Computed values

With transition-state theory on r²SCAN+rVV10, we obtain for dicarbonyl(cyclopentadienyl)(ethyl)ruthenium adsorbed on a full inhibitor layer of bis(dimethylamino)dimethylsilane (bound by SiMe2(NMe2)2 → SiC4H12N* + C2H6N*; 1.1 per nm²) on clean (100)-oriented TiN surface (1.78 nm² cell, gas at 10 Pa) (remark: not checked against measurements; its electronic state is in doubt; with estimated vibrations) a log10 of the equilibrium fractional coverage by the intact molecule, ignoring reactions (250 °C) of -6.5.

With transition-state theory on r²SCAN+rVV10, we obtain for bis(acetylacetonato)dicarbonylruthenium adsorbed on a full inhibitor layer of butanethiol (bound by BuSH → C4H9S* + ½ H2; 6.1 per nm²), less one molecule per cell, on clean Cu(111) (1.48 nm² cell, gas at 10 Pa) (remark: not checked against measurements; with estimated vibrations) a log10 of the equilibrium fractional coverage by the intact molecule, ignoring reactions (250 °C) of -6.9.

With transition-state theory on rev-vdW-DF2//r²SCAN+rVV10, we obtain for trimethylgallium adsorbed on a full inhibitor layer of butanethiol (bound by BuSH + OH* → C4H9S* + H2O; 3.3 per nm²), less one molecule per cell, on a-HfO2 (6.7 OH/nm²) (1.19 nm² cell, gas at 10 Pa) (remark: not checked against measurements; one patch of a glass that a learned potential made; with estimated vibrations) a log10 of the equilibrium fractional coverage by the intact molecule, ignoring reactions (250 °C) of -7.1.

Calculations on MoO2Cl2 adsorbed on a full inhibitor layer of bis(dimethylamino)dimethylsilane (bound by SiMe2(NMe2)2 + H* → SiC4H12N* + C2H7N; 2.0 per nm²) on model native oxide of Mo: a-MoO3, 4.1 OH nm⁻² (1.46 nm² cell, gas at 10 Pa) with transition-state theory on HSE06-D3(BJ)//r²SCAN+rVV10 (remark: not checked against measurements; one patch of a glass that a learned potential made; with estimated vibrations) yield a log10 of the equilibrium fractional coverage by the intact molecule, ignoring reactions (400 °C) of -8.5.

Calculations on tricarbonyl(trimethylenemethane)ruthenium adsorbed on a full inhibitor layer of acetylacetone (enol) (bound by Hacac → C5H7O2* + ½ H2; 3.3 per nm²), less one molecule per cell, on clean Mo(110) (1.54 nm² cell, gas at 10 Pa) with transition-state theory on r²SCAN+rVV10 (remark: not checked against measurements; it binds more strongly between the inhibitors; rates may be too high at low temperature; with estimated vibrations) yield a log10 of the equilibrium fractional coverage by the intact molecule, ignoring reactions (250 °C) of -8.3.

Calculations on tetraisopropoxohafnium adsorbed on a full inhibitor layer of butanethiol (bound by BuSH → C4H9S* + ½ H2; 6.1 per nm²) on clean W(110) (1.48 nm² cell, gas at 10 Pa) with transition-state theory on r²SCAN+rVV10 (remark: not checked against measurements; with estimated vibrations) yield a log10 of the equilibrium fractional coverage by the intact molecule, ignoring reactions (250 °C) of -10.0.

With transition-state theory on rev-vdW-DF2//r²SCAN+rVV10, we obtain for TiI4 adsorbed on a full inhibitor layer of (dimethylamino)trimethylsilane (bound by SiMe3(NMe2) + H* → SiC3H9* + C2H7N; 2.8 per nm²), less one molecule per cell, on a-SiO2 (4.1 OH/nm²) (1.45 nm² cell, gas at 10 Pa) (remark: not checked against measurements; one patch of a glass that a learned potential made; the slab has a lower form; with estimated vibrations) a log10 of the equilibrium fractional coverage by the intact molecule, ignoring reactions (400 °C) of -10.7.

Calculations on H2 adsorbed on amorphous Al2O3 with 7.2 OH per nm², carrying the product of O-H* + Ru(EtCp)(dmpd) → O-Ru(EtCp)* + Hdmpd (1.11 nm² cell, gas at 10 Pa) with transition-state theory on optB88-vdW//r²SCAN+rVV10 (remark: not checked against measurements; a bond of the adsorbed molecule is much longer than in the gas; one patch of a glass that a learned potential made; the slab has a lower form) yield a log10 of the equilibrium fractional coverage by the intact molecule, ignoring reactions (250 °C) of -10.4.

With transition-state theory on rev-vdW-DF2//r²SCAN+rVV10, we obtain for bis(cyclopentadienyl)cobalt adsorbed on a full inhibitor layer of aniline (bound by aniline → C6H6N* + ½ H2; 1.9 per nm²), less one molecule per cell, on bare Ru(0001) (1.57 nm² cell, gas at 10 Pa) (remark: not checked against measurements; with estimated vibrations) a log10 of the equilibrium fractional coverage by the intact molecule, ignoring reactions (250 °C) of -0.7.

With transition-state theory on optB88-vdW//r²SCAN+rVV10, we obtain for HfCl4 adsorbed on a full inhibitor layer of (3-aminopropyl)triethoxysilane (bound by APTES → SiC9H22NO3* + H*; 1.7 per nm²) on amorphous Si3N4 film surface with NH2 and NH site densities of 4.3 and 4.3 nm⁻², respectively (1.16 nm² cell, gas at 10 Pa) (remark: not checked against measurements; one patch of a glass that a learned potential made; the reference layer relaxed to a lower form; the slab has a lower form; with estimated vibrations) a log10 of the equilibrium fractional coverage by the intact molecule, ignoring reactions (250 °C) of 0.0.

With transition-state theory on rev-vdW-DF2//r²SCAN+rVV10, we obtain for tetrakis(dimethylamido)hafnium adsorbed on a full inhibitor layer of (dimethylamino)trimethylsilane (bound by SiMe3(NMe2) → SiC5H14N* + H*; 2.7 per nm²) on CoSi2(111) (bare, Si-Co-Si termination) (1.10 nm² cell, gas at 10 Pa) (remark: not checked against measurements; with estimated vibrations) a log10 of the equilibrium fractional coverage by the intact molecule, ignoring reactions (250 °C) of -9.9.